First-principles data

As measured, In2Ge2O7 (C2/m) has a band gap of 4.43 eV. We ran HSE06 hybrid DFT on In2Ge2O7 (Fd-3m) and found that its theoretical E_g^dir is 3.12 eV and its theoretical SOC-corrected band gap is 3.09 eV.